DFT results

At the r²SCAN+rVV10, averaged at 300 K level, vacancy-ordered layered perovskite cesium bismuth bromide shows an average hole effective mass of 1.25 m₀.
According to r²SCAN+rVV10, ScTeCl in Cccm has a cell volume per atom of 29.9 Å³ per atom.